diamond-cubic Ge (Fd-3m), (S_{Ge}–B_{Ge}) defect complex, at the measured lattice, charge 0, spin 1/2, about Cs symmetry, nucleus: S with 1 B at 2.01 Å and 2 Ge at 2.46 Å, part of the defect, 2.96 Å from the atom with the most spin
functional: DD-PBE0 on HSE06 geometries
remark: the isotropic part lacks core polarization
isotropic ³³S hyperfine coupling a: 119 MHz
axial ³³S hyperfine coupling b (A∥ = a + 2b): 8.57 MHz

hexagonal BN, (O_{N}–B_{N}) defect complex, at the measured lattice, charge -1, atom: B with 4 B at 1.54 to 1.94 Å, part of the defect
functional: PBEsol ΔSCF on r2SCAN geometries
remark: such values missed their lab check, which had only other elements
core-level B 1s binding-energy shift (relative to the perfect crystal): -6.92 eV

near-interface O vacancy in Al2O3/Al0.25Ga0.75N(0001), 0.8 Å into the amorphous Al2O3 from interface 1, the Ga face, (0001), of Al0.25Ga0.75N against Al2O3, at a site bonded to 2 Al + 1 Ga, Fermi level at the VBM of Al0.25Ga0.75N, against O2 molecules
functional: HISS
remark: one site in one model; a lower structure may be missing; not checked against measurements
formation energy (charge +2): 0.34 eV

gas-phase silylation Hf(N(CH3)2)3Cp + SiH4 → Hf(N(CH3)2)2(SiH3)Cp + HN(CH3)2
functional: transition-state theory with Eckart tunneling on ωB97M-V//ωB97X-D3(BJ)
remark: not checked against measurements
log10 of the reaction probability per collision (100 °C, high-pressure limit): -21.5
log10 of the reaction probability per collision (200 °C, high-pressure limit): -18.0
log10 of the reaction probability per collision (300 °C, high-pressure limit): -15.6
log10 of the reaction probability per collision (400 °C, high-pressure limit): -13.9

Sn atom dissolved interstitially in amorphous La2O3, charge +2, mean over cells' lowest sites
functional: DFT (r2SCAN)
remark: this method missed its lab check; a learned potential made the glass
distance from Sn to its nearest atom: 2.04 Å

quartz (SiO2) (P3221), (F_{i}–Sn_{Si}) defect complex, in its lowest form at each charge
functional: hybrid DFT (HSE06)
remark: not checked against measurements
change in formation energy at a hydrostatic volume change of -1.5% (charge -1, Fermi level at the valence band top): 122 meV
change in formation energy at a hydrostatic volume change of +1.5% (charge -1, Fermi level at the valence band top): -122 meV
change in formation energy at -2% biaxial strain in the (001) plane (charge -1, Fermi level at the valence band top): 398 meV
change in formation energy at -1% strain under uniaxial stress along [100] in the most favourable orientation (charge -1, Fermi level at the valence band top): 75 meV
change in formation energy at +1% strain under uniaxial stress along [100] in the most favourable orientation (charge -1, Fermi level at the valence band top): -154 meV

near-interface Ge dangling bond with three Ge back-bonds at GeO2/Ge(111), 1.0 Å into the Ge from interface 1, total charge 0, reaction: Ge• + H2 → Ge-H + H
functional: hybrid DFT (HSE06)
remark: one path at one site in one model; may include a change elsewhere in the stack; not checked against measurements
reaction energy from separated reactants to separated products: 1.48 eV

clean InP(110), reaction As(CH3)3(g) → As(CH3)2* + CH3* (dissociative adsorption; As(CH3)2 goes to the P atom and CH3 to the In atom) at two bonded surface atoms (bare In and bare P), 1.47 nm² cell
functional: r2SCAN+rVV10
zero-point correction to the activation barrier (from the adsorbed state): -0.10 eV
zero-point correction to the transition-state energy (relative to the separated reactants): -0.05 eV
zero-point correction to the adsorption energy before reaction: 0.05 eV
zero-point correction to the reaction energy (from the separated reactants to the product): -0.01 eV

a Si vacancy near the interface of Hf0.5Zr0.5O2/SiO2 on Si(001), 7.2 Å into the Si from interface 1, the upper (001) face of Si against SiO2, at a site bonded to 4 Si
functional: hybrid DFT (HSE06)
remark: one site in one model; a nearby site is lower; a lower state of another sort isn't counted; the defect moves or rebonds away from this site; this method missed its lab check; includes rebonding
vertical level above valence band of Si (charge 0 to -1): 0.98 eV
relaxation energy after the vertical transition (charge 0 to -1): 0.46 eV
vertical level above valence band of Si (charge -1 to 0): 0.34 eV
relaxation energy after the vertical transition (charge -1 to 0): 0.18 eV
mass-weighted displacement ΔQ between the charge states (0/-1): 10.0 amu^½ Å

gaseous MoO2Cl(OiPr), name: chloro(isopropoxo)dioxomolybdenum
functional: G0W0@ωB97X-D3(BJ)//ωB97X-D3(BJ)
remark: not checked against measurements
binding energy of occupied level 1 (counted from the highest, with levels of like energy grouped): 11.5 eV
binding energy of occupied level 2 (counted from the highest, with levels of like energy grouped): 11.6 eV
binding energy of occupied level 3 (counted from the highest, with levels of like energy grouped): 12.0 eV
binding energy of occupied level 4 (counted from the highest, with levels of like energy grouped): 12.7 eV
binding energy of occupied level 5 (counted from the highest, with levels of like energy grouped): 13.5 eV
binding energy of occupied level 6 (counted from the highest, with levels of like energy grouped): 13.6 eV

amorphous indium-gallium oxide (1:1 In:Ga), O atom (bonded to 2 In and 1 Ga; 2.60 Å from the defect) at an O vacancy (charge 0; the missing O was bonded to 3 Ga; nearest metals Ga at 1.4 Å, Ga at 1.9 Å, Ga at 2.3 Å, In at 3.4 Å and Ga at 3.7 Å)
functional: DFT (r2SCAN)
remark: not checked against measurements; a learned potential made the glass; with the core hole its sign may differ
initial-state O 1s binding-energy shift (relative to its element's mean in the defect-free film): -0.28 eV
initial-state O 1s binding-energy shift (relative to the same atom without the defect): 0.13 eV

interstitial H near the interface of amorphous HfO2 on monolayer MoS2, 0.4 Å into the monolayer MoS2 from interface 2, bonded to 1 O at charge +1, bonded to 1 S at charge -1
functional: r2SCAN+rVV10
remark: one site in one model; the same calculation in HSE06 missed its lab check
effective correlation energy U (charge 0): -2.37 eV